Simulation summary

1. amorphous SiO2 (densified), one NO molecule, at one cell's bottleneck, in a ring of 9 Si and 9 O atoms, centred 2.04 Å from the nearest atom of the undisturbed glass, closest contact N to O 2.23 Å, at the transition state: r2SCAN+rVV10 (remark: the glass is a bond-switching model; the search can miss sites where the gas takes an electron or reacts) highest harmonic vibrational wavenumber of the guest in the rigid glass 1920 1/cm, harmonic wavenumber ν̃ of the 2nd highest guest mode in a rigid glass matrix 340 1/cm, 3rd highest guest harmonic frequency in the frozen-host approximation 330 1/cm, guest harm. vib. freq. (4th highest, glass fixed) 210 1/cm, guest harm. vib. freq. (5th highest, glass fixed) 130 1/cm